1. a 5-atom Pd cluster on a free monolayer of MoS2, with one top S in 16 missing, lowest flat-lying form: r²SCAN+rVV10 (remark: the flat form isn't level) shortest Pd-Pd internuclear distance in the cluster 2.64 angstrom, shortest bond length to surface S 2.29 angstrom, Σq_Bader over the cluster atoms 0.18 e, cluster-projected net spin moment, Hirshfeld scheme 0.0 μB, metal–support adhesion energy of the whole cluster, with the free cluster held in its adsorbed shape (positive if bound) 8.30 eV